Simulation summary

crystal & case & theory & sum of O atomic spin populations [electrons] & sum of Si atomic spin populations [electrons] & sum of Y atomic spin populations [electrons] & sum of Zr atomic spin populations [electrons] \\
\hline
zircon-type ZrSiO4 & Y atom occupying a Zr lattice site, charge state +1, total spin 1, approximate point group C1 & HSE06 hybrid DFT & 2.07 & -0.03 & 0.00 & -0.04 \\